First-principles data

BLYP gives NbAgO3 (Pbcm) a heat of formation of -1.98 eV atom⁻¹.